Computed values

Task: estimate the HSE result for tetragonal Zn<sub>2</sub>SeS [P-4m2] (remark: doubtful: it includes the strain energy of another functional's geometry).
Answer: E<sub>mix</sub> (ref. ZnS and ZnSe, both F-43m) 9.287 meV/atom